borophosphosilicate glass with three B and two P to 14 Si (modelled as Si28B6P4O75), reaction B-O + NH3 → B-NH2 + H-O of one molecule with one B-O bond, at one 1.36 Å bond picked for a low product, with the attacked B bonded to 3 O, and the leaving O to 1 B and 1 Si at an angle of 149° to the bond, in the product by r2SCAN+rVV10 (remark: the glass is a bond-switching model; other bonds change too) -> distance from the attacked B to the leaving O 3.24 Å, distance from the attacked B to the molecule's N 1.39 Å, distance from the molecule's N to the transferred H 3.98 Å, distance from the leaving O to the transferred H 0.98 Å